Calculated properties

We ran DFT-PBEsol on ZrGeO₄ (I4₁/amd, tetragonal) and found that its one-third of the trace of the high-frequency dielectric tensor is 4.519, its orientation-averaged phonon thermal conductivity at 300 K is 14.14 W/m-K, its lattice thermal conductivity perpendicular to the c axis at 300 K is 13.34 W/m-K, its c-axis component of the lattice thermal conductivity tensor at 300 K is 15.76 W/m-K, its average κ_L at 300 K (isotopically pure) is 14.38 W/m-K and its directionally averaged long-wavelength refractive index is 2.126.

We ran DFT-PBEsol on ilmenite CdSnO3 (R-3) (-0.75% uniaxial strain along [11-20]) (remark: doubtful) and found that its one-third of the trace of the high-frequency dielectric tensor is 4.982 and its directionally averaged long-wavelength refractive index is 2.232.